Calculated properties

r2SCAN+rVV10 run on free-standing (001) slab of polar orthorhombic (Pca21) Hf0.5Zr0.5O2 with 7 cation layers, polar axis c, Hf and Zr in alternate planes, bare, faces named by its polarization as cut (remark: not checked against measurements; the film left that phase as it relaxed, and what it became depends on the search; the k-mesh can miss a band edge) finished: ionization energy at the positive polar face = 7.45 eV, IE of the P⁻ face = 7.35 eV, electron affinity E_vac − EC on the side with positive bound polarization charge = 3.31 eV, electron affinity E_vac − EC on the side with negative bound polarization charge = 3.22 eV, calculated band gap Eg (counting any surface states) = 4.14 eV
r2SCAN+rVV10 run on isolated GaN(110) slab of 12 cation planes built from the B1 (Fm-3m) phase, bare (remark: not checked against measurements; it may have no barrier to the lower form; only metastable; the k-mesh can miss a band edge) finished: IP (average of both sides) = 5.54 eV, electron affinity averaged over both surfaces = 4.04 eV, calculated band gap Eg (counting any surface states) = 1.50 eV
r2SCAN+rVV10 run on a free-standing (101) film of 3 cation layers cut from tetragonal (P42/nmc) ZrO2, indexed on a 3.6 × 3.6 × 5.2 Å cell, bare (remark: the same calculation in HSE06 missed its lab check; the k-mesh can miss a band edge) finished: mean bulk-based ionization potential (IP) of the top and bottom surfaces = 7.60 eV
one-shot HSE06 on r2SCAN+rVV10 orbitals and geometries run on I41/amd TiO2 (anatase) as a freestanding (100) slab 8 cation layers thick, bare (remark: this method missed its lab check; the k-mesh can miss a band edge) finished: mean bulk-based ionization potential (IP) of the top and bottom surfaces = 8.10 eV